CoNi2, (001) thin film, slab thickness ca. 12 Å, Miller indices {111} in the underlying cubic lattice, Pt substitution at the outermost Ni positions / DFT-PBEsol / electron work function 5.5 eV
MnRh2Al3 in P4/mmm, (110) slab, 8.3 Å thin film / HSEsol / magnetic moment per atom 0.5 Bohr magnetons per atom
inverse Heusler Mn2CoGe / DFT-PBEsol (remark: doubtful) / DOS near EF (about ±0.4 eV) 0.778 states/eV per atom / spin polarization ratio near the Fermi energy 64.44 % / highest spin magnetic moment among all atomic sites 2.579 μ_B
CsAgF3 in I4/mcm, F-site O (OF) (5-fold site), x_O = 16.7% / DFT (LDA) / DOS near EF (about ±0.4 eV) 0.613 states/eV per atom
In3Ga2AsNSb3 in P1 / SevenNet-l3i5+D3(BJ) (machine-learned potential) / formation energy from the elements 0.0 eV per atom
MgPd3Cu2, (10-10) thin film, ~7 Å thick ({211} of the parent cubic lattice) / DFT (LDA) / electron work function 5.0 eV
LaAuGe, (11-20) film, about 9 Å thick (on the ordered crystal's own axes), with Ag for the outermost Au / HISS / DOS near EF (about ±0.2 eV) 0.442 states/eV per atom
In6N2P3Sb in Pm, neutral N-site vacancy (VN) (site 1 of 2), 24-atom supercell, elemental reference states / DFT-PBEsol / formation energy 0.0 eV
Ta5Co in Cmmm / PET-OMat-S (machine-learned potential) / formation energy from the elements 0.0 eV per atom
Sr5CaO6 in C2/m, (010) surface, 16.1 Å film / DFT-HSE06 / calculated bandgap energy 2.8 eV
Ag12AlSn3 in P4/mmm / DFT-r2SCAN / formation energy from the elements 0.0 eV per atom
PdCuIn4 in I422, neutral Cu vacancy, 24-atom cell, from the pure elements / PET-OMAD-S (machine-learned potential) / formation energy 0.4 eV
BaZn2GaP in I4mm, neutral P-site vacancy (VP), 25-atom supercell / OFR2 / DOS near EF (about ±0.4 eV) 0.275 states/eV per atom
KH3O2 in P21/c, neutral O vacancy (3-fold site), 24-atom cell, from the pure elements / DFT-r2SCAN / formation energy 3.9 eV
KIrS2 in R-3m, (11-20) surface, 7.4 Å film / DFT (LDA) / calculated bandgap energy 0.4 eV
Y2Pd6B in R-3m, (0001) slab, 18.5 Å thin film / optB88-vdW / DOS near EF (about ±0.2 eV) 0.470 states/eV per atom
Sc2RuZn2 in I4/mmm, (110) slab, 6.8 Å thin film / DFT-PBEsol / electron work function 4.1 eV
Ga4BAs5 in R3m, neutral As vacancy (site 3 of 5), 70-atom cell / DFT-PBEsol (remark: doubtful: the moment doesn't fit the electron count, so bands are partly filled on this k-mesh) / total spin magnetic moment of the cell 0.778 μ_B / highest spin magnetic moment among all atomic sites 0.121 μ_B
Al2PAs in C222, As-site Si (SiAs) (site 1 of 2), 1 out of 12 / DFT-HSE06 (remark: doubtful: it includes the strain energy of another functional's geometry) / energy of substitution 3.0 eV
CdSn7O8 in Amm2, neutral Sn vacancy (site 5 of 5), 32-atom cell / r²SCAN+D3(BJ) / average outward displacement of the defect's nearest neighbors 0.154 Å / largest host-atom relaxation distance 0.173 Å
Ca5RhPd4 in P4/mmm, (110) slab, 9.9 Å thin film / DFT-PBEsol / electron work function 3.1 eV
ZnGa4Al5 in P-1, Ga-site Sn (SnGa) (site 2 of 2), 1 out of 20 / DFT-PBEsol / energy of substitution 0.5 eV
BaCuMnSe3 in Cmcm, (110) slab, 3.8 Å thin film / r²SCAN+SOC / E_surf 0.4 J/m^2
YAg2GaAl in P4/nmm, (100) surface, 8.3 Å film / optB88-vdW / DOS near EF (about ±0.2 eV) 0.695 states/eV per atom